Calculated properties

Calculations on monoclinic ZrSn₂F₈ (space group C2/m) (biaxially strained by +2.4% in the (001) plane) with HSE06 hybrid DFT yield a computed lowest direct band-gap energy E_dir of 5.290 eV.
With r²SCAN0+SOC, we obtain for rhombohedral Mg₄SSe₃ (space group R3m) a computed lowest direct band-gap energy E_dir of 4.573 eV.